compound	space group	case	functional	remark	result
T-yttrium tantalate	I4<sub>1</sub>/a	Y<sub>Ta</sub>	r²SCAN with HSE06 band edges	further charges may be stable	free-to-bound emission linewidth at room temperature (electron capture in charge state -1) 0.73 eV
tetragonal Mn₂YGe₂	I4/mmm, #139	(001) facet, a half-occupied layer of Y termination above Ge and 2 Mn	r2SCAN	-	surface energy σ 1.22 J m-2
monoclinic Cs<sub>3</sub>U<sub>2</sub>O<sub>6</sub>(PO<sub>4</sub>)	C2/c	(100)-oriented surface, O-terminated, with O, O and CsUP beneath, from the bulk band edges	r2SCAN	-	CBM depth below vacuum 3.52 eV
C54 titanium digermanide	Fddd	arsenic dissolved at low concentration	r2SCAN	it replaces Ge	solution energy E<sub>sol</sub> at solute saturation 0.50 eV; volume change of the host lattice 0.1 Å³ per solute atom
monoclinic InGaZnO<sub>4</sub> (IGZO)	P2/m	N<sub>O</sub>-V<sub>O</sub> associate, ordered mixed crystal	PBE0	the host may rearrange around N_O–v_O(+4); N_O–v_O(+4) may not be converged; the host may rearrange around N_O(+2)	E<sub>bind</sub> (energy cost of separating the pair) for N<sub>O</sub><sup>+2</sup> + V<sub>O</sub><sup>+2</sup> -> (N<sub>O</sub>–V<sub>O</sub>)<sup>+4</sup> -0.29 eV
beta-gallium oxide	C2/m	Ge<sub>Ga</sub>-S<sub>O</sub> associate	HSE06	Ge_Ga–S_O(+5) may not be converged; the host may rearrange around Ge_Ga–S_O(+5)	(+5/+3) transition level above the valence band 0.85 eV; (+5/+3) transition level below the conduction band 3.33 eV
tetragonal La<sub>2</sub>NbO<sub>5</sub>(211) surface	I4/m	terminated by O (out of 4 O), with 3 O (out of 4 O) and Nb beneath, from the bulk band edges	r2SCAN	-	CBM depth below vacuum 4.54 eV
Rh2O3(II)-type indium oxide(001) surface	-	terminated by half a plane of O, with O and In beneath	r2SCAN	-	surface energy σ 1.53 J m-2
Cd4Te3S	Pmn21	F on S's site	HSE06	-	(+1/−1) transition level above the valence band 1.42 eV; (+1/−1) transition level below the conduction band 0.22 eV
monoclinic AgHgVO<sub>4</sub>(10-1) surface	C2	O-terminated, with O beneath	r2SCAN	-	outward relaxation of surface O atoms relative to the slab center -0.24 angstrom
monoclinic MgGa<sub>4</sub>O<sub>7</sub>	C2/c	Ga<sub>Mg</sub>	r²SCAN with HSE06 band edges	-	(+1/0) donor level above the valence band 4.47 eV; donor ionization energy (+1/0) 0.04 eV
AgCu2PS4	I-42m	Cl on S's site	DD-RSH-CAM	further charges may be stable	(+1/−1) transition level above the valence band 1.41 eV; (+1/−1) transition level below the conduction band 1.53 eV
β-silicon carbide	-	O<sub>C</sub>-O<sub>C</sub> associate	HSE06	shallow levels aren't counted	maximum stable charge 4 e; lowest stable charge state 2 e
Hf<sub>x</sub>Zr<sub>1−x</sub>S<sub>3</sub> (x = 0.233)	P2<sub>1</sub>/m	disordered solid solution	r²SCAN+rVV10	-	alloy mixing energy E<sub>mix</sub> 0.1 meV per atom; alloy interaction parameter 0.002 eV per shared site; mass per unit volume 4.14 g/cm3; relative volume deviation from Vegard's law 0.0 %
WO(P2O7)	C2/m	-	r²SCAN+rVV10	-	layer thickness between outermost atomic planes 7.91 angstrom; bulk layer spacing d 7.51 angstrom; min. interlayer contact length 2.92 angstrom
rhombohedral CaMg<sub>2</sub>Ni<sub>9</sub>(01-12) surface	R-3m	terminated by 3 Ni, with Mg beneath	r2SCAN	-	work function 4.31 eV